DFT results

At the TASK level, V_O+2H near the interface of a-SiO₂ on a-InGaZnO₄ (model 2) (d_int = 0.4 Å (in a-SiO₂, from interface #1)) (remark: one site in one model; the passivant doesn't stay bonded at the defect; includes a wider rearrangement of the stack; an unsure charge correction; its depth differs with its charge; the same calculation in HSE06 missed its lab check) shows a thermodynamic charge-state transition energy (+4/+2) measured from the valence band top of amorphous InGaZnO₄ of 0.66 eV.
At the PBE0-D3(BJ)/SMD//B3LYP-D4 with no outer waters and a literature proton hydration energy level, the dissociation equilibrium [Y(OH)(H₂O)₇]²⁺ ⇄ H⁺ + [Y(OH)₂(H₂O)₅]⁺ + H₂O in aqueous medium (remark: the same calculation in ωB97M-V/SMD missed its lab check; the method's mean absolute error on like measurements is 4.1 log units) shows a pK_a at 25 °C of 9.7.
According to r2SCAN+rVV10, the reaction O-[C3H9Si]* + Ru(EtCp)2 → O-Ru(EtCp)* + [C3H9Si]EtCp (Ru(EtCp)2 = bis(ethylcyclopentadienyl)ruthenium) at a full inhibitor layer of (dimethylamino)trimethylsilane (bound by SiMe3(NMe2) + H* → SiC3H9* + C2H7N; 3.9 per nm²) on a-Ta₂O₅ slab with 4.7 surface OH per nm² (slab cell with a surface area of 1.27 nm²) (remark: not checked against measurements; crowded by its periodic images; from a constrained structure, not a true saddle; one patch of a glass that a learned potential made; the slab has a lower form) has an activation barrier from the adsorbed state of 6.48 eV.
At the r2SCAN+rVV10 level, w-ZnO:Mg with Mg at 50% of cation sites ((0001) film, in-plane biaxial strain +1%, a single quasi-random Zn₂₄Mg₂₄O₄₈ configuration, best (lowest) unconstrained path found for reversing P in 48 f.u.) shows a volume per cation site at the transition state of 23.82 Å^3, a ratio of lattice constants c/a at the transition state of 1.559 and a calculated bandgap (at the transition state) of 2.42 eV.
According to r²SCAN, an O atom (bonded to 1 In, 1 Ga and 2 Zn; 3.34 Å from the defect) at an O vacancy holding one H (charge -1; as H on metal; the missing O was bonded to 1 Ga and 2 Zn; nearest metals Ga at 1.8 Å, Zn at 2.3 Å, Zn at 2.7 Å, In at 3.1 Å and Ga at 3.8 Å) in amorphous InGaZnO4 of low density (4.75 g/cm³) (remark: not checked against measurements; a learned potential made the glass; metals trap two of the electrons, and in HSE06 such forms are almost never as stable as charge +1; without the cell's charged background, about 0.2 eV higher per unit of positive charge; with the core hole its sign may differ) has an initial-state O 1s core-level shift (CLS) from the mean O binding energy in the defect-free film of 0.21 eV and an initial-state ΔBE(O 1s) vs. the same atom without the defect of 0.00 eV.
According to r2SCAN-D4//ωB97X-D3(BJ), the gas-phase dissociation WO(NMe2) → WO + NMe2 (remark: not checked against measurements; a ground state's spin is unsure) has a dissociation energy at 0 K of 3.87 eV.
At the r²SCAN level, Li diffusing by the vacancy mechanism in trigonal Ta₂N [P3̄1m, No. 162] (substitutional on the Ta site, paired with V_Ta) (remark: this method missed its lab check) shows a diffusion activation energy at constant vacancy concentration of 3.38 eV.
According to HSE06 ΔSCF on r2SCAN geometries, N on O's site next to a vacancy of O in cubic Y2O3 [Ia-3] (charge -1, atom: O with 4 Y at 2.25 to 2.29 Å, 3.2 Å from the defect) (remark: such values missed their lab check) has a ΔE_B(O 1s) relative to the perfect crystal of -0.36 eV.
According to binary-encounter-Bethe (BEB) theory on Hartree-Fock orbitals with an ωB97M-V threshold, gaseous n-C4F9 (name: nonafluorobutyl radical) has a maximum of the total ionization cross section σ_ion(E) for electron collisions of 13.2 Å².
According to r2SCAN-D4//ωB97X-D3(BJ), the gas-phase dissociative electron attachment e⁻ + Sn(NEtMe)4 → Sn(NEtMe)3⁻ + NEtMe (remark: not checked against measurements) has a 0 K thermochemical threshold energy of -0.20 eV.
At the HSE06 level, C_As in cubic In₃AlAs₄ [P4̄3m, No. 215] (chemically ordered alloy) shows a shortest C–Al bond length, q = -1 of 2.00 Å and a Δr(C) from the lattice site, q = -1 of 0.05 Å.
According to r2SCAN+rVV10, the reaction S-S + HF → S-F + H-S of one molecule with one S-S bond in amorphous GeS2 (at one 2.02 Å bond picked for a low product and as typical, with the attacked S bonded to 1 S and 1 Ge, and the leaving S to 1 S and 1 Ge at an angle of 105° to the bond, in the product) (remark: a learned potential made the glass) has a r(S_attacked···S_leaving) of 2.62 Å, an internuclear distance r between the attacked sulfur and the fluorine of the attacking molecule of 1.70 Å, a d(F_molecule–H_transferred) of 4.52 Å and a leaving S–transferred H separation of 1.36 Å.
At the HSE06 on r2SCAN+rVV10 geometries level, wurtzite AlN with Zr on 18.8% of the cation sites and compensating vacancies on 6.25% of the cation sites (stress-free, one quasi-random Al36Zr9N48 cell, uniform polarization reversal through the layered hexagonal structure) (remark: not checked against measurements) shows a polarization switching barrier of 104.8 meV per formula unit.
According to harmonic transition-state theory on optB88-vdW//rev-vdW-DF2, the dissociation of adsorbed MoOI₃ into adsorbed MoI₃ and O on Mo(110) (remark: the same calculation in rev-vdW-DF2 missed its lab check on barriers; a bond is so stretched that an adsorbate may be little more than its pieces; further bonds break past the saddle) has a 300 °C reverse rate constant per site at unit coverages, log10(k/s⁻¹) of 8.4.
At the r2SCAN+rVV10 level, a surface W atom (bonded to 10 W, and to Hf of the adsorbate; 0.2 Å below the adsorbate-free surface's top heavy atom) beside intact adsorbed HfBr4 on adsorbate-free W (110) facet (adsorbed at a surface density of 0.88 × 10¹⁴ per cm²) (remark: at best metastable, as a reacted form is lower) shows a minimum W–W bond length of 2.59 Å, a maximum W–W bond length of 3.17 Å and a surface–adsorbate W–Hf bond length of 2.53 Å.
At the rev-vdW-DF2//r2SCAN+rVV10 level, a full inhibitor layer of ethanol (bound by EtOH + OH* → C2H5O* + H2O) on amorphous MoO₃ with 4.1 OH/nm² (model of the native oxide on Mo) (grafting density 3.4 molecules/nm², 1.46 nm² simulation cell) (remark: r2SCAN+rVV10 missed its lab check on layers' densities and losses; one patch of a glass that a learned potential made) shows an average energy change of the reaction per molecule of -0.13 eV and a ΔE_r of re-attaching the weakest-held molecule of -0.07 eV.
According to B2GP-PLYP-D3(BJ)//ωB97X-D3(BJ), the gas-phase dissociative electron attachment e⁻ + PO2(OH) → PO2⁻ + OH (remark: not checked against measurements) has a 0 K thermochemical threshold energy of 1.13 eV.
According to rev-vdW-DF2, adsorbed layer of P atoms on Cu(111) (lateral cell area: 0.9 nm²) has a Φ at 1.1 adsorbates per nm² of 5.20 eV, a mean atoms-in-molecules (Bader) net charge per adsorbate at 1.1 per square nanometre of -0.24 e, a Φ at 4.4 adsorbates per nm² of 5.11 eV, a mean atoms-in-molecules (Bader) net charge per adsorbate at 4.4 per square nanometre of -0.16 e, a Φ at 6.7 adsorbates per nm² of 4.98 eV and a mean atoms-in-molecules (Bader) net charge per adsorbate at 6.7 per square nanometre of -0.11 e.
At the PBE0-D3(BJ) level, gaseous Sn(NMe2)2(OiPr)2 shows a dipole moment μ of 0.66 D, an energy of the highest occupied molecular orbital of -6.11 eV, a calculated HOMO/LUMO gap, ΔE_H-L of 5.67 eV, a ZPVE of 943.7 kJ/mol, a standard absolute molar entropy, 298 K of 651 J/(mol K) and a calculated harmonic wavenumber of the strongest IR absorption band of 996 1/cm.
At the PBEsol level, the polar Pca2₁ phase of HfO₂ with 9.38 cat.% Cd and compensating vacancies on 4.69% of O sites (cell and ions relaxed to zero stress, single Hf₂₉Cd₃O₆₁ SQS cell) (remark: not checked against measurements) shows an orientationally averaged ε_∞ of 5.07.
At the RPBE//r2SCAN+rVV10 level, the ligand transfer O* + Htfac → O-H* + tfac* (tfac = trifluoroacetylacetonate), which hands tfac to a top Zn atom (originally bonded to 3 O) on bare (101̄0) surface of wurtzite ZnO (A = 1.34 nm² per surface cell) (remark: not checked against measurements) shows an adsorption energy of the reactant in the initial state, negative when bound of 0.22 eV, a ΔE_rxn (separated reactants → product) of -0.56 eV and a reaction energy (from the separated reactants to the product, in the surface's lowest form found) of -0.97 eV.
According to HSE06, w-AlN:Er with Er at 33.3% of cation sites (cell and ions relaxed to zero stress, single Al₃₂Er₁₆N₄₈ SQS cell) (remark: not checked against measurements) has a unit-cell edge length a of 3.340 Å and a c of 5.157 Å.
According to PBEsol, Fᵢ diffusion in 4H-SiC (path: the lowest for long-range travel within one plane, charge -1) (remark: a rival form or path lies close; not checked against measurements) has an activation volume for migration (positive when the barrier increases with pressure) of 4.6 Å^3, a slope of migration energy vs. tensile biaxial strain in the (001) plane of 89 meV/%, a (∂E_m/∂ε)_min over orientations, uniaxial stress along [100], tension positive of 29 meV/% and a max. dE_m/dε over orientations (uniaxial stress ∥ [100], tensile ε > 0) of 46 meV/%.
According to rev-vdW-DF2, N₂(ads) on the mixed Ni–Si termination of NiSi(010) (unit cell edges b < a < c) has a minimum bond length from adsorbed-species nitrogen to surface nickel of 1.88 Å and an intra-adsorbate N–N bond length of 1.11 Å.